Calculated properties

LDA predicts that a sheet of InSScTe2 has a calculated band gap of 0.23 eV.

GW (G₀W₀@PBE) predicts that wurtzite AlN (uniaxial ε_[11-20] = +3.6%, ε⊥ = 0) has a calculated band gap of 5.03 eV. In the lab, unstrained AlN (adamantine, P63mc) shows a band gap of 6.2 eV (300 K).

HSE06@PBE gives CdMgS4Zn2 in Amm2 (+1.2% isotropic strain within the (010) plane) a calculated band gap of 2.89 eV.

optB88-vdW gives ordered Sn0.5Ge0.5N in I-42d a calculated band gap of 0.23 eV.

LDA predicts that Bi2O2Se in I4/mmm has a calculated band gap of 0.27 eV.

r2SCAN predicts that ZrV2SSe5 in P3m1 (-2.4% biaxial strain in the (0001) plane) has a calculated band gap of 0.00 eV.

PBEsol predicts that PdNiIn in P4/nmm has a calculated band gap of 0.00 eV.

PBE0 gives Ge2Sc2Te5 in P-3m1 a calculated band gap of 1.76 eV.